{"compound": "KLiTe", "space_group": "P4/nmm", "system": "neutral Li-on-Te antisite, under +1.5% of biaxial strain in the (001) plane, 24-atom cell", "method": "rSCAN", "M_tot per cell [Bohr magnetons]": 1, "maximum atom-resolved spin moment [Bohr magnetons]": 0.056}
{"compound": "ordered HfSn₀.₅Si₀.₅O₄", "space_group": "I4̄m2, no. 119", "system": "vanadium incorporated on the hafnium sublattice (4-fold site), site fraction 1/4", "method": "DFT (PBEsol)", "M_tot per cell [Bohr magnetons]": 1, "maximum atom-resolved spin moment [Bohr magnetons]": 1.022}